Q: What does ωB97M-V/SMD//B3LYP-D4 give for the fourth intermediate in the aqueous cleavage of the Si-O bond of Si(OSiH3)2(NH2)-OSiH3 (a cluster model of silicon oxynitride) by HF (3 further explicit waters, etchant at 1 mol/L, associative path; at this point: adduct)?
A: The Si-O Wiberg bond order (bond to the leaving group) is 0.35, the intrinsic atomic orbital charge on the central Si is 1.84 e, the intrinsic atomic orbital charge on the leaving O is -0.83 e and the Si-F Wiberg bond order (new bond) is 0.51.

Task: estimate the r2SCAN+rVV10 result for wurtzite Ga0.75Sc0.25N with O on 6.25% of the anion sites and compensating vacancies on 2.08% of the cation sites (stress-free, one quasi-random Ga35Sc12N45O3 cell).
Answer: mean Born effective charge of Ga (perpendicular to c) 2.69 e, mean Born effective charge of Ga (along c) 2.77 e, mean Born effective charge of Sc (perpendicular to c) 3.05 e, mean Born effective charge of Sc (along c) 3.35 e, mean Born effective charge of N (perpendicular to c) -2.76 e and mean Born effective charge of N (along c) -2.85 e

Task: estimate the scalar-relativistic r2SCAN result for an isolated neutral In–W atom pair (energetically lowest electronic state obtained).
Answer: highest occupied orbital energy (2.6 Å apart) -4.06 eV

Q: What does HSE06 on r2SCAN+rVV10 geometries give for rock salt AlN with compensating vacancies on 4.17% of the cation sites and compensating vacancies on 4.17% of the N sites (fully relaxed Al46N46 supercell) (remark: the same calculation in r2SCAN+rVV10 missed its lab check)?
A: The energy relative to the wurtzite phase is 236.5 meV per formula unit.

Q: What does scalar-relativistic LDA give for an isolated neutral Ni–Ba atom pair (lowest electronic state found, relative to the separated-atom limit) (remark: not checked against measurements)?
A: The interaction energy (0.7 Å apart) is 701.2 eV, the interaction energy (0.8 Å apart) is 413.7 eV, the interaction energy (0.9 Å apart) is 243.0 eV, the interaction energy (1 Å apart) is 143.7 eV, the interaction energy (1.1 Å apart) is 85.97 eV and the interaction energy (1.2 Å apart) is 51.64 eV.

Q: What does DFT (r2SCAN) give for an O atom (bonded to 3 In and 1 Zn; 3.16 Å from the defect) at an O vacancy holding one H (charge +1; as H on metal; the missing O was bonded to 1 In and 2 Ga; nearest metals Ga at 1.8 Å, In at 2.0 Å, Ga at 2.7 Å, Zn at 3.2 Å and In at 3.3 Å) in amorphous InGaZnO_x (In/Ga/Zn molar ratio 2/1/1) (remark: such values missed their lab check; a learned potential made the glass)?
A: The quadrupole coupling C_Q of ¹⁷O is 2.56 MHz and the field-gradient asymmetry η is 0.87.

Task: estimate the DD-PBE0 on HSE06 geometries result for Vac(O) in zircon (ZrSiO4) (charge -1, spin 1/2, about Cs symmetry, nucleus: O with 1 Si at 1.61 Å and 2 Zr at 2.20 to 2.21 Å, 2.21 Å from the atom with the most spin, mean of 2 alike).
Answer: isotropic ¹⁷O hyperfine coupling a 4.68 MHz, axial ¹⁷O hyperfine coupling b (A∥ = a + 2b) -2.18 MHz and net spin on the atom (in its Voronoi cell) 0.044 electrons

Task: estimate the HSE06 on r2SCAN geometries result for an O vacancy holding one H (charge 0; as H on metal; the missing O was bonded to 1 Ga and 2 Zn; nearest metals Ga at 1.8 Å, Zn at 1.9 Å, Zn at 2.1 Å, Zn at 2.8 Å and Zn at 3.8 Å) in low-density amorphous InGaZnO4 (5.24 g/cm³) (remark: not checked against measurements; a learned potential made the glass; it may ionize in a larger cell; this form is never the stable one in HSE06).
Answer: standard deviation of the whole ESR pattern from In, Ga and H hyperfine splittings 56.7 mT, standard deviation of the whole ESR pattern from In, Ga and H hyperfine splittings (without the nucleus that adds most) 8.1 mT and participation ratio of the spin (as a share of a cell of about 170 atoms) 0.044

Q: What does DFT-PBEsol give for P substituting for Mo at the (112)[1-10] symmetric tilt grain boundary in C11b MoSi2 (one solute atom per 0.82 nm²) (remark: not checked against measurements)?
A: The Rice-Wang change in the work of separation per solute atom (negative if embrittling) (solute at its most stable site on either fracture surface) is -2.03 eV.

Task: estimate the scalar-relativistic r2SCAN result for an isolated neutral Ar–Au atom pair (energetically lowest electronic state obtained).
Answer: energy of the next electron configuration found above the lowest (0.3 Å apart) 0.47 eV, energy of the next electron configuration found above the lowest (0.35 Å apart) 0.13 eV, energy of the next electron configuration found above the lowest (0.4 Å apart) 0.16 eV, energy of the next electron configuration found above the lowest (0.45 Å apart) 0.97 eV, energy of the next electron configuration found above the lowest (0.5 Å apart) 0.75 eV and energy of the next electron configuration found above the lowest (0.6 Å apart) 0.05 eV

Q: What does detailed balance with unit sticking on optB88-vdW//rev-vdW-DF2 give for surface-bound SiI3CH3 on silicon-terminated C54-TiSi2(111) (remark: the same calculation in rev-vdW-DF2 missed its lab check on binding energies)?
A: The log10 of the desorption rate constant in s⁻¹ (200 °C) is 9.8, the log10 of the desorption rate constant in s⁻¹ (300 °C) is 11.0 and the log10 of the desorption rate constant in s⁻¹ (400 °C) is 11.8.

Q: What does RPBE//rev-vdW-DF2 give for B16Co5 (Pmma) (remark: not checked against measurements)?
A: The harmonic free energy of formation at 200 °C is -0.153 eV/atom, the harmonic free energy of formation at 300 °C is -0.154 eV/atom and the harmonic free energy of formation at 400 °C is -0.156 eV/atom.

Q: What does DFT (r2SCAN) give for the recoil ejection of H from the surface of Si(111), with one CH3 on each top Si atom (outermost H atom with 1 H-C bond to the surface, recoil along the outward surface normal, 1.15 nm² cell, 0 K) (remark: this method missed its lab check on differences between elements' cohesive energies)?
A: The frozen-atom removal energy (to take neutral H far away with every atom frozen) is 4.62 eV.

Task: estimate the r2SCAN+rVV10//rev-vdW-DF2 result for Ir(211): BH2OC(CF3)(CHC(CF3)(O))* -> BHOC(CF3)(CHC(CF3)(O))* + H* (remark: not checked against measurements; a bond is so stretched that an adsorbate may be little more than its pieces).
Answer: reaction energy (each species adsorbed separately) -0.88 eV

Q: What does DFT (r2SCAN) give for B(Si)–P(Si) in β-silicon nitride (ground-state configuration in each charge state) (remark: the pair may not be bound; not checked against measurements)?
A: The relaxation volume (charge -2, Fermi level at the valence band top) is -4.4 Å³, the relaxation volume (charge -2, Fermi level at the conduction band bottom) is -9.0 Å³, the slope of the formation energy with tensile biaxial strain in the (001) plane (charge -2, Fermi level at the valence band top) is 4 meV/%, the slope of the formation energy with tensile strain under uniaxial stress along [100] (charge -2, Fermi level at the valence band top, minimum over orientations) is -25 meV/% and the slope of the formation energy with tensile strain under uniaxial stress along [100] (charge -2, Fermi level at the valence band top, maximum over orientations) is 27 meV/%.

Task: estimate the RPBE on r2SCAN geometries result for In(Al) in TiAl3 (titanium trialuminide) (I4/mmm) (lowest-energy inequivalent site, rich limits bounded by the elemental phases or spontaneous vacancy formation, competing compounds not considered) (remark: not checked against measurements).
Answer: solution energy (Ti-rich, In from bulk In) 0.34 eV and solution energy (Al-rich, In from bulk In) 0.86 eV

Q: What does RPBE give for Au grown pseudomorphically on W(110) (remark: the same calculation in r2SCAN+rVV10 missed its lab check on wetting)?
A: The energy per atom to add monolayer 1 from the unstrained bulk metal (negative if it wets) is -0.61 eV, the energy per atom to add monolayer 2 from the unstrained bulk metal is -0.07 eV, the energy per atom to add monolayer 3 from the unstrained bulk metal is 0.04 eV, the change in surface energy from the first monolayer, against the bulk metal is -1.35 J/m², the binding energy per atom of the first monolayer against free atoms (positive if bound) is 3.07 eV and the energy per atom to bury the first monolayer under the substrate's top layer is 1.70 eV.

Task: estimate the binary-encounter-Bethe (BEB) theory on Hartree-Fock orbitals with an ωB97M-V threshold result for gaseous C3H8 (name: propane) (remark: not checked against measurements; its ionization threshold is unsure).
Answer: electron-impact ionization rate coefficient (Maxwellian electrons, kT = 2 eV) 9.1e-17 m³/s, electron-impact ionization rate coefficient (Maxwellian electrons, kT = 3 eV) 1e-15 m³/s, electron-impact ionization rate coefficient (Maxwellian electrons, kT = 5 eV) 8.6e-15 m³/s and electron-impact ionization rate coefficient (Maxwellian electrons, kT = 10 eV) 5.3e-14 m³/s

Q: What does harmonic transition-state theory on optB88-vdW//rev-vdW-DF2 give for the reaction RhCp(CO)2* → Rh(cyclo[CCHCHCHCH])(CO)2* + H* on Rh(211) (remark: the same calculation in rev-vdW-DF2 missed its lab check on barriers; a bond is so stretched that an adsorbate may be little more than its pieces; the barrier may be too low, as DFT didn't follow the whole path; it probably has a faster way to split)?
A: The log10 of the forward rate constant in s⁻¹ (200 °C) is 8.0, the log10 of the forward rate constant in s⁻¹ (300 °C) is 8.9 and the log10 of the forward rate constant in s⁻¹ (400 °C) is 9.5.

Q: What does DFT (r2SCAN) give for the recoil ejection of As from the surface of GaAs(110) surface without adsorbates (primary knock-on atom As in the topmost position, 3 As–Ga bonds to the slab, directed along the normal toward vacuum, 1.35 nm² cell, 0 K) (remark: not checked against measurements)?
A: The frozen-atom removal energy (to take neutral As far away with every atom frozen) is 5.75 eV.

Task: estimate the rev-vdW-DF2 result for the reaction AlH2(iPr-amd)* → AlH2* + iPr-amd* on Al/Ni-terminated NiAl(110) (iPr-amd: N,N'-diisopropylacetamidinate) (remark: this method puts whole depositions too far uphill).
Answer: reaction energy (each species adsorbed separately) 0.84 eV

Q: What does rev-vdW-DF2 give for solid Dy(iPr-guan)3 (molecular crystal, SG P-1, 2 f.u./primitive cell)?
A: The density is 1.325 g/cm³ and the lowest optical phonon wavenumber at Γ is 26 cm-1.

Task: estimate the a mean-field microkinetic model on optB88-vdW//rev-vdW-DF2 (worse than guessing on published processes) result for two-step thermal ALD of IrSi on the Si termination of IrSi(011) (axis convention b < a < c) with the IrCl(CO)3 half-cycle followed by the SiH2I2 half-cycle (doses: 10 Pa for 2 s then 100 Pa for 10 s, with 5 s purges) (remark: this model missed its lab check; growth from the precursor alone may be false; the model has no sink for the precursor's carbon, so any that stays limits growth; some by-products' volatility is assumed; no growth of IrSi, with solid SiO2 favoured; that may be false, as this functional puts deposition too far uphill).
Answer: net Ir growth per cycle (100 °C) 0.00 atoms/nm² and net Si growth per cycle (100 °C) 0.00 atoms/nm²

Task: estimate the r2SCAN+rVV10 with PBEsol's Born charges and ε∞ result for the anatase polymorph of TiO2 with 1 O-site vacancy and substitution of 2 Ti by Al per 8 formula units (lowest arrangement found, (101) film at +2% biaxial strain, space group P-1, the ideal anatase cell's axes, single domain at 0 K and fixed strain) (remark: this method missed its lab check; for one orientation of the dopants).
Answer: mean static permittivity 19.4, static permittivity normal to the film 15.6, static permittivity along a 16.1, static permittivity along b 23.4 and static permittivity along c 18.8

Q: What does detailed balance with unit sticking on RPBE//rev-vdW-DF2 give for Al(C2H5)Br2 on Al-terminated γ-TiAl(110) (remark: the same calculation in rev-vdW-DF2 missed its lab check on binding energies)?
A: The log10 of the desorption rate constant in s⁻¹ (200 °C) is 8.6, the log10 of the desorption rate constant in s⁻¹ (300 °C) is 10.1 and the log10 of the desorption rate constant in s⁻¹ (400 °C) is 11.2.

Q: What does transition-state theory on rev-vdW-DF2//r2SCAN+rVV10 give for the reaction MoCl5 → MoCl4* + Cl* at a full inhibitor layer of trimethoxy(phenyl)silane (bound by SiPh(OMe)3 → SiC8H11O2* + CH3O*; 1.1 per nm²) on bare (100) face of TiN (cell footprint 1.78 nm², gas pressure set to 10 Pa) (remark: not checked against measurements; its electronic state is in doubt; with estimated vibrations)?
A: The Arrhenius activation energy of the reaction from the adsorbed state (400 °C) is 0.99 eV, the log10 of the rate constant of the reaction from the adsorbed state in s⁻¹ (400 °C) is 5.8, the log10 of the reverse rate constant in s⁻¹ (400 °C) is 8.3 and the log10 of the forward rate per site in s⁻¹, ignoring the reverse reaction (400 °C) is 4.1.

Q: What does RPBE-D3//r2SCAN+rVV10 give for HI adsorbed on α-quartz SiO2(0001) with 9.7 geminal silanols per nm² (coverage 0.70 per nm², intact) (remark: the same calculation in r2SCAN+rVV10 missed its lab check)?
A: The adsorption energy (negative if bound) is -0.21 eV.

Q: What does PBEsol ΔSCF on r2SCAN+rVV10 geometries give for an N atom (bonded to H, N and C; donating an H bond to O) of intact adsorbed benzotriazole on HfO2(-111) (monoclinic, hydroxylated, 2.3 terminal OH nm⁻² + 2.3 bridging OH nm⁻²) (adsorbate coverage of 0.76 per nm²) (remark: its lab check passed, but had no case like this)?
A: The core-level N 1s binding energy (from the vacuum level of the adsorbate-free surface, calibrated to one measured line) is 405.89 eV.

Task: estimate the PBEsol + Landauer transport result for the interface of hexagonal close-packed rhenium (0001) with face-centered cubic iridium (111) (stack given from the bottom up, maximum strain 0.7%, parallel close-packed rows) (remark: the same calculation in r2SCAN missed its lab check; an idealized interface).
Answer: specific resistance 0.786 fΩ m², mean electron reflection probability (incident from the lower Re) 53.6 %, mean electron reflection probability (incident from the upper Ir) 60.9 % and Landauer conductance per area 0.7285 ×10¹⁵ S/m²

Q: What does a mean-field microkinetic model on RPBE//rev-vdW-DF2 (worse than guessing on published processes) give for thermal ALD of TiSi on Si-terminated TiSi(210) (axes b < c < a) from TiCl4, then SiH4, then H2 (doses: 10 Pa for 2 s then 100 Pa for 10 s then 100 Pa for 10 s, with 5 s purges) (remark: this model missed its lab check; some by-products' volatility is assumed; no growth of TiSi; that may be false, as this functional puts deposition too far uphill; the amount may depend on the film's assumed reach)?
A: The net Si growth per cycle (400 °C) is 0.00 atoms/nm² and the net Ti growth per cycle (400 °C) is 0.00 atoms/nm².

Task: estimate the ωB97X-D3(BJ) result for gaseous MoFCl2 (name: dichlorofluoromolybdenum).
Answer: zero-point energy 0.118 eV

Q: What does RPBE//rev-vdW-DF2 give for the reaction HCOOH* → COOH* + H* on Ru(0001) precovered with 1.3 (EtCp) per nm² (1.59 nm² cell) (remark: any barrier to entering the layer is left out)?
A: The energy of the transition state relative to the gas-phase reactant is 0.49 eV.